Computed values

Crystal, System, Theory, Remark, "Removal energy at the easiest site found, with any ligands taken from the surface [eV]"
"Si(111), with one Cl on each top Si atom, after adsorbing 1.7 Cl per nm²", "removal of one surface atom as SiCl2(g), 1.15 nm² cell", HSE06//r²SCAN+rVV10, "not checked against measurements; a rebuilt layer, which a real surface needn't reach; an upper bound", 1.33